Calculated properties

compound; symmetry; system; method; surface energy σ [J/m²]
orthorhombic CaMg(100) slab; Cmmm; thickness t = 5.9 Å; PBE; 0.62
W6Mo; C2/m; (110) surface, 4.3 Å film; PBEsol; 3.63
rhombohedral CdZn4S3Te2(11-20) slab; R3m; thickness t = 6.2 Å; PBE; 0.23
orthorhombic TaWMo(010) slab; Amm2; thickness t = 6.8 Å; EAM (force field); 2.25